Computed values

Q: What does HSEsol give for Pd2In3 (P-3m1, no. 164) (+2.4% biaxial strain in the (0001) plane)?
A: The theoretical band gap is 0.00 eV.

Q: What does DFT (PBEsol) give for Ti2AlO5 (Cmcm)?
A: The E_f is -3.03 eV/atom.

Q: What does r2SCAN meta-GGA give for MnFe11Ir4 (Pm-3m, no. 221)?
A: The magnetic moment is 2.44 μ_B/atom.

Q: What does vdW-DF3-opt2 give for Hf3TaSiGe (Aem2, no. 39)?
A: The density of states within about 0.4 eV of the Fermi energy is 0.422 states/eV per atom.

Task: estimate the EAM (force field) result for TaAu8 (I4/mmm, no. 139) (remark: doubtful: it relaxed to a cell whose proportions differ from the given one's by over 8%).
Answer: average volume per atom 17.5 Å³/atom

Task: estimate the r2SCAN meta-GGA result for Ni3In2 (P-3m1, no. 164).
Answer: density of states within about 0.2 eV of the Fermi energy 0.775 states/eV per atom

Q: What does optB86b-vdW give for CaGeAs2 (I-42d, no. 122) (remark: doubtful: the gap is so narrow that the bands may be inverted)?
A: The hole effective mass (harmonic mean over directions) is 0.195 m_0.

Q: What does r2SCAN+rVV10 give for Sr2SBr2 (R-3m, no. 166)?
A: The average volume per atom is 32.6 Å³/atom.